K2CdP2O7 (C2/c), n-type conduction | r²SCAN+SOC | thermopower S with 1e+18 carriers/cm³ at 600 K -500 μV K⁻¹ | thermopower S with 1e+19 carriers/cm³ at 600 K -304 μV K⁻¹ | thermopower S with 1e+20 carriers/cm³ at 600 K -129 μV K⁻¹
Sr3MoO6 (R-3) | r2SCAN | maximum polar-mode LO frequency ω_LO 683 cm^-1
Ba3FeS5 (Pnma) | r²SCAN+rVV10 | percentage lattice strain Δa/a at 1% volume dilatation 0.41 | percentage b-axis strain at 1% volumetric strain 0.20 | percent expansion of the c axis for 1% volume expansion 0.39
NiAlCrO4 (P4122), at 600 K | r²SCAN+U | phonon thermal conductivity 18 W/mK | κ_L (isotopically pure) 18 W/mK | lattice thermal conductivity κ_L for 100 nm grains 9.5 W/mK | thermal diffusivity α (lattice only) 4.7 mm²/s | volumetric heat capacity at constant volume 3.85 MJ/(m³ K) | heat-capacity-weighted anharmonic phonon linewidth as a percentage of frequency 1.3
Ba3In2O6 (I4/mmm) | r2SCAN | phonon cut-off frequency ν_max 640 cm^-1 | highest zone-center longitudinal optical phonon frequency 618 cm^-1 | mean phonon frequency 235 cm^-1 | Debye temperature from the mean phonon frequency 451 K | largest phonon DOS gap 0 cm^-1 | zero-point energy correction 43.7 meV atom⁻¹
LiAlAs2O7 (C2) | r2SCAN | largest linear electro-optic coefficient 3.90 pm/V | max. electro-optic FOM (n³r) 21.2 pm/V | largest n³r divided by the dielectric constant along the field 1.51 pm/V
CaVSi2O6 (C2/c) | HSE06 | high-frequency dielectric constant 3.07 | refractive index (RI) 1.75 | birefringence 0.044 | sub-bandgap reflectance 0.075 | clamped-ion polarisability 11.0 Å³ per formula unit
RbYO2 (R-3m), at 600 K | r2SCAN | median mean free path of heat carriers 5.9 nm | median phonon group velocity (heat-carrying modes) 3.1 km/s | median heat-carrier lifetime 2.5 ps
IrSn4 (P3121) | r2SCAN | root-mean-square displacement of iridium along the c axis at 298 K 0.066 Å | root mean square atomic displacement (Ir, ⊥ c, 298 K) 0.071 Å | root-mean-square displacement of tin along the c axis at 298 K 0.085 Å | root mean square atomic displacement (Sn, ⊥ c, 298 K) 0.088 Å
α-Ti2Se | r2SCAN | phonon cut-off frequency ν_max 329 cm^-1 | mean phonon frequency 213 cm^-1 | Debye temperature from the mean phonon frequency 408 K | largest phonon DOS gap 0 cm^-1 | zero-point energy correction 39.6 meV atom⁻¹ | mass-specific isochoric heat capacity at 298 K 0.390 J/g·K
Y3InO6 (R-3), n-type conduction | r²SCAN+SOC | maximum S²σ/τ at 300 K 2.8 ×10¹⁰ W/(m K² s) | maximum S²σ/τ at 600 K 7.7 ×10¹⁰ W/(m K² s) | maximum S²σ/τ at 900 K 13 ×10¹⁰ W/(m K² s)
Cd4SeS3 (Pmn21) | r²SCAN+rVV10 and r²SCAN | dimensionless Fröhlich coupling strength for electrons 0.500 | electron-polaron binding energy E_b 17 meV | conduction-band polaron mass 0.15 mₑ | Fröhlich coupling constant α for holes 1.26 | polaron binding energy for holes 43 meV | hole-polaron mass m_pol 1.3 mₑ